Computed values

Formula  Symmetry  Case  Theory  D(E) averaged from about 0.2 eV below to about 0.2 eV above EF [states/eV per atom]
Zr4PdAg  P4/mmm  (101) surface, 12.6 Å film  r2SCAN meta-GGA  0.799
ScAuAg  -  (110)-oriented film, roughly 7 Å in thickness, outermost Ag sites occupied by Cu  HISS  0.488